Calculated properties

compound & space group & system & method & remark & result \\
\hline
PbTiO3 & P2_1/m & neutral oxygen vacancy defect (2-fold site), 30-atom simulation cell, with respect to the elemental phases & DFT (LDA) & doubtful: it includes the strain energy of another functional's geometry & formation energy E_f 4.85 eV \\
InAl2Ga2Sb5 & Imm2 & - & DFT (PBEsol) & - & hole eff. mass (directional harmonic avg.) 0.070 m_e; ω_max(Γ) of the simulation cell 314.8 cm-1; 50th-percentile optical transition energy 3.060 eV; mixing energy relative to InAl4Sb5 and InGa4Sb5 in the Imm2 structure 3.073 meV per atom \\
NbCoGe & F-43m & - & DFT (r2SCAN) & - & incompressibility 197 GPa \\
AuAsTe(010) surface & P-1 & film thickness 10.7 Å & MS-PBEl & - & work function Φ 4.12 eV \\